Q: What does PET-OMat-S (machine-learned potential) give for RuCoSi2 (space group P4/mmm)?
A: The elastic constant C44 is 87.90 GPa, the Poisson's ratio (Hill average) is 0.319, the longitudinal speed of sound in a polycrystal is 6.729 km/s, the transverse speed of sound in a polycrystal is 3.472 km/s and the elastic Debye temperature is 508.8 K.

Task: estimate the HSE03 result for K2CdH2Br2 (space group P4/mmm).
Answer: computed smallest direct gap 3.520 eV

Task: estimate the PBE result for trigonal Al5GaP6 (space group P31m) (ε_biax = +1.6% in the (0001) plane).
Answer: energy relative to the unstrained cell 6.018 meV/atom and mean in-plane stress, positive in tension 2.821 GPa

Q: What does r²SCAN give for tetragonal HfCr2N3 (space group I4/mmm) (remark: doubtful: it includes the strain energy of another functional's geometry)?
A: The energy of formation is -1.21 eV/atom.